{"compound": "clean TiN(100)", "system": "etch step *NH + HF(g) → F (on 1 Ti) + *NH-H (HF splitting its H-F bond; once the site has reacted with 1 HF), 1.16 nm² cell", "method": "r2SCAN+rVV10", "N-H distance at the transition state (a bond that the reaction forms) [Å]": 1.37, "F-H distance at the transition state (a bond that the reaction breaks) [Å]": 1.11, "lower bound on the transition state's imaginary frequency [cm-1]": 557}
{"compound": "Mo_5/TiO2(110) (rutile, clean surface)", "system": "unreacted with the surface", "method": "r2SCAN+rVV10", "remark": "this method missed its lab check; the program warned about an electronic state; depends on the slab's thickness; the flat form isn't level", "energy of the heaped or upright form less the flat-lying form [eV]": -1.55}